DFT results

HgCd3S2Te2 (space group P3m1)
functional: SevenNet-l3i5 (machine-learned potential)
shear modulus (VRH average): 12.21 GPa
Hill-averaged Young's modulus: 33.26 GPa
stiffness matrix element C11: 55.79 GPa
stiffness matrix element C12: 34.47 GPa
stiffness matrix element C13: 28.14 GPa
stiffness matrix element C33: 68.26 GPa

Li2SrO2 (space group P-3m1)
functional: SevenNet-l3i5 (machine-learned potential)
shear modulus (VRH average): 47.58 GPa
Hill-averaged Young's modulus: 116.8 GPa
stiffness matrix element C11: 118.8 GPa
stiffness matrix element C12: 34.20 GPa
stiffness matrix element C13: 43.56 GPa
stiffness matrix element C33: 176.8 GPa

Ba2Bi2O2S3 (space group C2/m, monoclinic)
functional: DFT-PBEsol
shear modulus (VRH average): 25.23 GPa
Hill-averaged Young's modulus: 64.04 GPa
ν_VRH: 0.269
polycrystalline P-wave velocity: 3.557 km/s
transverse sound velocity vt of the polycrystalline aggregate: 1.999 km/s

LiCaCl3 (space group R3c)
functional: SevenNet-0 (machine-learned potential)
shear modulus (VRH average): 10.00 GPa
Hill-averaged Young's modulus: 25.41 GPa
stiffness matrix element C11: 35.58 GPa
stiffness matrix element C12: 14.55 GPa
stiffness matrix element C13: 9.32 GPa
stiffness matrix element C33: 30.27 GPa

Mg2CdSc6Zn3 (space group Cmmm, orthorhombic)
functional: PET-MAD-S 1.6 (machine-learned potential)
shear modulus (VRH average): 37.82 GPa
Hill-averaged Young's modulus: 94.87 GPa
frequency of the highest optical mode at Γ in the computed cell: 264.5 cm⁻¹
energy relative to the composition-weighted average of MgSc2Zn and CdSc2Zn in their P4/mmm forms: -5.472 meV/atom
ν_VRH: 0.254
polycrystalline P-wave velocity: 5.208 km/s

MnFe2Ni3 (space group P2/m, monoclinic)
functional: PET-OMat-S (machine-learned potential)
shear modulus (VRH average): 66.97 GPa
Hill-averaged Young's modulus: 169.2 GPa
ν_VRH: 0.263
polycrystalline P-wave velocity: 5.008 km/s
transverse sound velocity vt of the polycrystalline aggregate: 2.838 km/s
Debye temperature derived from elastic moduli: 417.4 K

Lu2AgC (space group R-3m, rhombohedral)
functional: MACE-MPA-0 (machine-learned potential)
shear modulus (VRH average): 36.14 GPa
Hill-averaged Young's modulus: 93.66 GPa
stiffness matrix element C11: 151.9 GPa
stiffness matrix element C12: 62.41 GPa
stiffness matrix element C13: 49.20 GPa
stiffness matrix element C33: 90.34 GPa

Sr2CaZn (space group P4mm, tetragonal)
functional: SevenNet-0 (machine-learned potential)
shear modulus (VRH average): 8.75 GPa
Hill-averaged Young's modulus: 22.56 GPa
stiffness matrix element C11: 32.20 GPa
stiffness matrix element C12: 8.06 GPa
stiffness matrix element C13: 12.51 GPa
stiffness matrix element C33: 30.49 GPa

Zr4MoPd (space group P4/mmm, tetragonal)
functional: MACE-MPA-0 (machine-learned potential)
shear modulus (VRH average): 35.55 GPa
Hill-averaged Young's modulus: 97.56 GPa
stiffness matrix element C11: 177.6 GPa
stiffness matrix element C12: 89.86 GPa
stiffness matrix element C13: 108.5 GPa
stiffness matrix element C33: 177.7 GPa

LiCaScF6 (space group P3)
functional: DFT-PBEsol
shear modulus (VRH average): 42.94 GPa
Hill-averaged Young's modulus: 111.6 GPa
stiffness matrix element C11: 139.6 GPa
stiffness matrix element C12: 66.27 GPa
stiffness matrix element C13: 70.76 GPa

Mg4SSe2Te (space group R3m, rhombohedral)
functional: PET-OMat-S (machine-learned potential)
shear modulus (VRH average): 15.17 GPa
Hill-averaged Young's modulus: 40.66 GPa
stiffness matrix element C11: 66.24 GPa
stiffness matrix element C12: 31.38 GPa
stiffness matrix element C13: 28.10 GPa
stiffness matrix element C33: 73.60 GPa

ordered PdAl1.75In0.25 (space group P-43m, cubic)
functional: PET-OMAD-S (machine-learned potential)
shear modulus (VRH average): 33.97 GPa
Hill-averaged Young's modulus: 92.72 GPa
frequency of the highest optical mode at Γ in the computed cell: 305.6 cm⁻¹
energy relative to the composition-weighted average of PdAl2 and PdIn2 in their Fm-3m forms: 19.71 meV/atom
ν_VRH: 0.365
polycrystalline P-wave velocity: 5.267 km/s

IrAlF6 (space group R-3)
functional: vdW-DF2
shear modulus (VRH average): 39.37 GPa
Hill-averaged Young's modulus: 95.10 GPa
stiffness matrix element C11: 97.55 GPa
stiffness matrix element C12: 7.62 GPa
stiffness matrix element C13: 46.25 GPa

La3In2Al (space group P-3m1, trigonal)
functional: MACE-MPA-0 (machine-learned potential)
shear modulus (VRH average): 17.50 GPa
Hill-averaged Young's modulus: 46.79 GPa
stiffness matrix element C11: 80.90 GPa
stiffness matrix element C12: 34.13 GPa
stiffness matrix element C13: 26.09 GPa
stiffness matrix element C33: 94.80 GPa

Mg2Y6Ga3Si (space group I4mm)
functional: PET-OMAD-S (machine-learned potential)
shear modulus (VRH average): 25.79 GPa
Hill-averaged Young's modulus: 67.23 GPa
frequency of the highest optical mode at Γ in the computed cell: 250.3 cm⁻¹
energy relative to the composition-weighted average of MgY3Ga2 and MgY3Si2 in their P4/mmm forms: -8.096 meV/atom
ν_VRH: 0.303
polycrystalline P-wave velocity: 4.317 km/s

Ta3Cu (space group Cmmm, orthorhombic)
functional: PET-OMAD-S (machine-learned potential)
shear modulus (VRH average): 49.00 GPa
Hill-averaged Young's modulus: 134.6 GPa
ν_VRH: 0.374
polycrystalline P-wave velocity: 3.953 km/s
transverse sound velocity vt of the polycrystalline aggregate: 1.776 km/s
Debye temperature derived from elastic moduli: 235.7 K

vacancy-ordered double perovskite Cs2ZrBr6 (space group Fm-3m)
functional: rev-vdW-DF2
shear modulus (VRH average): 7.87 GPa
Hill-averaged Young's modulus: 19.97 GPa
stiffness matrix element C11: 21.72 GPa
stiffness matrix element C12: 10.80 GPa
stiffness matrix element C44: 10.04 GPa

Al3InTe4 (space group Pm-3m)
functional: PET-OMAD-S (machine-learned potential)
shear modulus (VRH average): 26.01 GPa
Hill-averaged Young's modulus: 67.20 GPa
frequency of the highest optical mode at Γ in the computed cell: 157.9 cm⁻¹
energy relative to the composition-weighted average of InTe and AlTe in their Fm-3m forms: 29.70 meV/atom
ν_VRH: 0.292
polycrystalline P-wave velocity: 3.923 km/s

BaMgO2 (space group Cmcm, orthorhombic)
functional: PET-OMAD-S (machine-learned potential)
shear modulus (VRH average): 37.90 GPa
Hill-averaged Young's modulus: 100.1 GPa
frequency of the highest optical mode at Γ in the computed cell: 673.9 cm⁻¹
ν_VRH: 0.320
polycrystalline P-wave velocity: 5.266 km/s
transverse sound velocity vt of the polycrystalline aggregate: 2.708 km/s

Hg4Be3Se2Te5 (space group R3m, rhombohedral)
functional: PET-OMat-S (machine-learned potential)
shear modulus (VRH average): 15.59 GPa
Hill-averaged Young's modulus: 41.49 GPa
stiffness matrix element C11: 53.33 GPa
stiffness matrix element C12: 29.30 GPa
stiffness matrix element C13: 30.22 GPa
stiffness matrix element C33: 92.07 GPa

Sr2AuP (space group R3m)
functional: PET-MAD-S 1.6 (machine-learned potential)
shear modulus (VRH average): 16.88 GPa
Hill-averaged Young's modulus: 44.33 GPa
E − E(Fm-3m): 17.55 meV/atom
ν_VRH: 0.313
polycrystalline P-wave velocity: 3.421 km/s
transverse sound velocity vt of the polycrystalline aggregate: 1.784 km/s

MgH2 (space group Pnma, orthorhombic)
functional: DFT-PBEsol
shear modulus (VRH average): 33.36 GPa
Hill-averaged Young's modulus: 85.67 GPa
relative energy (rutile phase = 0): 48.08 meV/atom
ν_VRH: 0.284
polycrystalline P-wave velocity: 7.838 km/s

MgY2Rh (space group P4/mmm, tetragonal)
functional: MACE-MPA-0 (machine-learned potential)
shear modulus (VRH average): 24.59 GPa
Hill-averaged Young's modulus: 64.32 GPa
stiffness matrix element C11: 91.46 GPa
stiffness matrix element C12: 46.76 GPa
stiffness matrix element C13: 43.24 GPa
stiffness matrix element C33: 63.55 GPa

CaScSb (space group P4/nmm, tetragonal)
functional: PET-OMat-S (machine-learned potential)
shear modulus (VRH average): 28.31 GPa
Hill-averaged Young's modulus: 70.13 GPa
stiffness matrix element C11: 77.07 GPa
stiffness matrix element C12: 25.47 GPa
stiffness matrix element C13: 28.46 GPa
stiffness matrix element C33: 84.28 GPa

KNa2H3 (space group Immm)
functional: DFT-PBEsol
shear modulus (VRH average): 12.41 GPa
Hill-averaged Young's modulus: 30.30 GPa
ν_VRH: 0.221
polycrystalline P-wave velocity: 4.911 km/s
transverse sound velocity vt of the polycrystalline aggregate: 2.938 km/s

HfTiMoPt (space group P4mm, tetragonal)
functional: PET-OMat-S (machine-learned potential)
shear modulus (VRH average): 55.41 GPa
Hill-averaged Young's modulus: 150.2 GPa
stiffness matrix element C11: 244.2 GPa
stiffness matrix element C12: 149.3 GPa
stiffness matrix element C13: 121.8 GPa
stiffness matrix element C33: 280.5 GPa

Ba2AuP (space group R-3m, rhombohedral)
functional: PET-OMAD-S (machine-learned potential)
shear modulus (VRH average): 13.99 GPa
Hill-averaged Young's modulus: 35.89 GPa
stiffness matrix element C11: 47.51 GPa
stiffness matrix element C12: 14.67 GPa
stiffness matrix element C13: 22.54 GPa
stiffness matrix element C33: 34.38 GPa

RbIBr2 (space group R-3m, rhombohedral)
functional: PET-OMAD-S+D3(BJ) (machine-learned potential)
shear modulus (VRH average): 4.96 GPa
Hill-averaged Young's modulus: 13.44 GPa
stiffness matrix element C11: 24.73 GPa
stiffness matrix element C12: 13.09 GPa
stiffness matrix element C13: 7.34 GPa
stiffness matrix element C33: 35.68 GPa

SrCdF4 (space group I41/a, tetragonal)
functional: PET-MAD-S 1.6+D3(BJ) (machine-learned potential)
remark: doubtful
shear modulus (VRH average): 23.68 GPa
Hill-averaged Young's modulus: 65.29 GPa
stiffness matrix element C11: 148.6 GPa
stiffness matrix element C12: 59.53 GPa
stiffness matrix element C13: 64.35 GPa
stiffness matrix element C33: 132.9 GPa

MoSn2S6 (space group R-3, rhombohedral)
functional: rVV10
shear modulus (VRH average): 23.25 GPa
Hill-averaged Young's modulus: 58.66 GPa
stiffness matrix element C11: 122.7 GPa
stiffness matrix element C12: 32.74 GPa
stiffness matrix element C13: 20.95 GPa
stiffness matrix element C33: 37.78 GPa

Cd3HgSSeTe2 (space group Cm, monoclinic)
functional: Stillinger-Weber (force field)
shear modulus (VRH average): 22.83 GPa
Hill-averaged Young's modulus: 59.14 GPa
frequency of the highest optical mode at Γ in the computed cell: 335.6 cm⁻¹
energy relative to the composition-weighted average of Cd4SSeTe2 and Hg4SSeTe2 in their P-42m forms: -0.626 meV/atom
ν_VRH: 0.296
polycrystalline P-wave velocity: 3.542 km/s

RbZnSb (space group P63/mmc)
functional: PET-MAD-S 1.6 (machine-learned potential)
shear modulus (VRH average): 19.85 GPa
Hill-averaged Young's modulus: 47.84 GPa
stiffness matrix element C11: 78.68 GPa
stiffness matrix element C12: 20.33 GPa
stiffness matrix element C13: 7.66 GPa
stiffness matrix element C33: 36.08 GPa